First-principles data

Task: estimate the r²SCAN result for Mg2Rh5B4 (Fmmm).
Answer: unscreened plasma energy of free electrons 3.62 eV, least unscreened plasma energy over polarisations 2.93 eV, lowest plasmon 17.49 eV, plasmonic quality −ε1/ε2 at 633 nm 0.00, sunlight absorbed by an opaque piece 48 % and daylight through a 10 nm film 30 %